Calculated properties

PBEsol ΔSCF on r2SCAN+rVV10 geometries predicts that a B atom (bonded to 3 Cl, and to N of the surface) of intact adsorbed BCl3 on amorphous Si<sub>3</sub>N<sub>4</sub> surface bearing 4.3 F nm⁻² and 4.3 NH nm⁻² (0.86 nm⁻² coverage) (remark: not checked against measurements; one small patch, and a learned potential made the glass; the surface is metastable, as it has a lower form) has an E<sub>B</sub>(B 1s) − E<sub>B</sub>(B 1s of B bonded to 3 Cl in gas-phase BCl<sub>3</sub>) of -2.77 eV.